Simulation summary

compound; space group; system; functional; result; measured
Mn4AgLi23Cl32; C2/m, #12; -; r2SCAN+U; "density 2.43 g/cm3; energy above the lowest-energy combination of other phases 6 meV atom⁻¹"; -
CdAs2; P21/c, #14; -; r2SCAN+rVV10; "density 5.37 g/cm3; energy above the lowest-energy combination of other phases 24 meV atom⁻¹; cohesive energy (E_coh) 2.59 eV per atom"; CdAs2 (tetragonal, I4122): density 5.88 g/cm³
NdMnO3; Pnma; -; HSE06; "density 6.82 g/cm3; energy above the lowest-energy combination of other phases -57 meV atom⁻¹"; -
Ni4Y3P4; Immm, #71; -; r2SCAN; "density 6.28 g/cm3; energy above the lowest-energy combination of other phases 126 meV atom⁻¹; cohesive energy (E_coh) 5.17 eV per atom; density of states at the Fermi level 0.32 per eV per atom"; -
SnAlMo3Nb3; R3, #146; -; r2SCAN; "density 8.74 g/cm3; energy above the lowest-energy combination of other phases 29 meV atom⁻¹; density of states at the Fermi level 0.49 per eV per atom"; -
Cu3SrSi2; C2/m, #12; -; r2SCAN; "density 5.56 g/cm3; energy above the lowest-energy combination of other phases 54 meV atom⁻¹; cohesive energy (E_coh) 4.08 eV per atom; density of states at the Fermi level 0.41 per eV per atom"; -
CoFe; Fd-3m, #227; -; r2SCAN; "density 8.40 g/cm3; energy above the lowest-energy combination of other phases 120 meV atom⁻¹; cohesive energy (E_coh) 4.79 eV per atom; density of states at the Fermi level 0.64 per eV per atom"; CoFe (phase not stated): density 8.3 g/cm³ (Permendur, nominal 50% Co)
AuBi15Lu16O48; R3, #146; -; r2SCAN; "density 9.53 g/cm3; energy above the lowest-energy combination of other phases 72 meV atom⁻¹; cohesive energy (E_coh) 5.51 eV per atom"; -
Ir3Ta2B5; C2/m, #12; -; r2SCAN; "density 15.61 g/cm3; energy above the lowest-energy combination of other phases 274 meV atom⁻¹; cohesive energy (E_coh) 7.14 eV per atom; density of states at the Fermi level 0.36 per eV per atom"; -
Sr15Cu8SnIr8O48; P1; -; r2SCAN+U; "density 7.16 g/cm3; energy above the lowest-energy combination of other phases 35 meV atom⁻¹"; -
Al6Tc; Cmcm, #63; -; r2SCAN; "density 3.89 g/cm3; energy above the lowest-energy combination of other phases 15 meV atom⁻¹; cohesive energy (E_coh) 4.26 eV per atom; density of states at the Fermi level 0.22 per eV per atom"; density 3.83 g/cm³ (X-ray)
NdCrO4; I41/amd; -; r2SCAN; "density 5.03 g/cm3; energy above the lowest-energy combination of other phases -11 meV atom⁻¹"; -
Pd2Ca2Si; C2/c, #15; -; r2SCAN+rVV10; "density 5.19 g/cm3; energy above the lowest-energy combination of other phases 27 meV atom⁻¹; cohesive energy (E_coh) 4.42 eV per atom; density of states at the Fermi level 0.51 per eV per atom"; -
Sc5Si4; P41212, #92; -; r2SCAN; "density 3.28 g/cm3; energy above the lowest-energy combination of other phases 17 meV atom⁻¹; cohesive energy (E_coh) 5.14 eV per atom; density of states at the Fermi level 0.64 per eV per atom"; -
Pt3LaS4; Pm-3n, #223; -; LDA; "density 9.78 g/cm3; density of states at the Fermi level 0.53 per eV per atom"; -
Ga3Ni4Ge; R3, #146; -; PBEsol; "density 8.79 g/cm3; energy above the lowest-energy combination of other phases -1 meV atom⁻¹; density of states at the Fermi level 0.25 per eV per atom"; -
MnHg4Te4Se; I-4, #82; -; PBEsol; "density 7.48 g/cm3; energy above the lowest-energy combination of other phases 80 meV atom⁻¹; density of states at the Fermi level 0.01 per eV per atom"; -
Zr2NiP2; P63/mmc; -; r2SCAN; "density 6.27 g/cm3; energy above the lowest-energy combination of other phases -45 meV atom⁻¹; cohesive energy (E_coh) 5.98 eV per atom; density of states at the Fermi level 0.16 per eV per atom"; -
CO2; Pa-3; -; rev-vdW-DF2; "density 1.66 g/cm3; energy above the lowest-energy combination of other phases -1089 meV atom⁻¹"; density 1.56 g/cm³ (cubic, 194 K)
InLu2; P63/mmc, #194; -; r2SCAN; "density 9.91 g/cm3; energy above the lowest-energy combination of other phases -10 meV atom⁻¹; cohesive energy (E_coh) 4.10 eV per atom; density of states at the Fermi level 0.93 per eV per atom"; -
La12Ni23Rh36Be; P-6m2; -; r2SCAN; "density 9.73 g/cm3; energy above the lowest-energy combination of other phases 15 meV atom⁻¹; cohesive energy (E_coh) 5.28 eV per atom; density of states at the Fermi level 0.90 per eV per atom"; -
Ga2Mn3Si3O12 garnet; -; -; r2SCAN+U; "density 4.75 g/cm3; energy above the lowest-energy combination of other phases 8 meV atom⁻¹"; -
Pd2NbTe3; P21/m, #11; -; r2SCAN+rVV10; "density 7.75 g/cm3; energy above the lowest-energy combination of other phases 13 meV atom⁻¹; cohesive energy (E_coh) 4.33 eV per atom; density of states at the Fermi level 0.47 per eV per atom"; -
MgPb2Ba3O8; Pm, #6; -; r2SCAN; "density 6.95 g/cm3; energy above the lowest-energy combination of other phases 138 meV atom⁻¹; cohesive energy (E_coh) 4.64 eV per atom"; -
Al5Hf2Li; Pbam, #55; -; r2SCAN; "density 6.20 g/cm3; energy above the lowest-energy combination of other phases 38 meV atom⁻¹; cohesive energy (E_coh) 4.45 eV per atom; density of states at the Fermi level 0.25 per eV per atom"; -
Dy11S16; P21212, #18; -; r2SCAN; "density 6.65 g/cm3; energy above the lowest-energy combination of other phases 44 meV atom⁻¹; density of states at the Fermi level 0.21 per eV per atom"; -
CaAg5In7; Imm2; -; r2SCAN; "density 8.08 g/cm3; energy above the lowest-energy combination of other phases 20 meV atom⁻¹; cohesive energy (E_coh) 2.73 eV per atom; density of states at the Fermi level 0.29 per eV per atom"; -
Ni2Te4Br; C2/m; -; r2SCAN+rVV10; "density 7.01 g/cm3; cohesive energy (E_coh) 3.27 eV per atom; density of states at the Fermi level 0.423 per eV per atom"; -
Zn3SeS2; Cc, #9; -; r2SCAN; "density 4.56 g/cm3; energy above the lowest-energy combination of other phases 6 meV atom⁻¹; cohesive energy (E_coh) 3.06 eV per atom"; -
Cu2InS3; Fdd2; -; HSE06; "density 4.66 g/cm3; energy above the lowest-energy combination of other phases 58 meV atom⁻¹"; -
SnMn4Sr7Sb4O24; P1, #1; -; HSE06; "density 6.06 g/cm3; energy above the lowest-energy combination of other phases 58 meV atom⁻¹"; -
Be2HgSe3; Cmc21, #36; no spin; r2SCAN; "density 6.16 g/cm3; cohesive energy (E_coh) 3.29 eV per atom"; -